Computed values

Compound, Space group, Case, Theory, Remark, Energy relative to the P3m1 order with 25% unlike pairs [meV/atom]
ordered Al₀.₅Ga₀.₅N, "P3m1, #156", P3m1 order with 12% unlike pairs, LDA, doubtful: it includes the strain energy of another functional's geometry, 0.280